With harmonic transition-state theory on r2SCAN+rVV10//rev-vdW-DF2, we obtain for the reaction CH3CH(CH3)OH* → CH3CH(CH3)O* + H* on Rh(111) precovered with 1.9 (MeCp) per nm² (1.57 nm² cell) (remark: the same calculation in rev-vdW-DF2 missed its lab check on clean surfaces' barriers; the slab's lower magnetic state isn't used; may be too fast, as any rise to the separated fragments isn't counted) a log10 k_f(200 °C) in s⁻¹ of 7.7, a log10 k_f(300 °C) in s⁻¹ of 8.6 and a log10 k_f(400 °C) in s⁻¹ of 9.2.
Calculations on randomly distributed substitutional Hf on Ti sites in TiSi2 in No. 70 (6.2 per 100 lattice sites, or 19% of the Ti sites, atoms at rest, averaged over directions) with PBEsol + Kubo-Greenwood (remark: over 15% unsure, as the sampled cells differ; the extrapolation to zero broadening is over 20% unsure; unreliable and perhaps mostly an artifact, as the method gives even the perfect crystal a sizable resistivity) yield an electrical resistivity in the T → 0 limit of 3.6 uOhm cm and a ratio of residual resistivity ρ_0 to defect content of 0.58 μΩ cm per % of sites.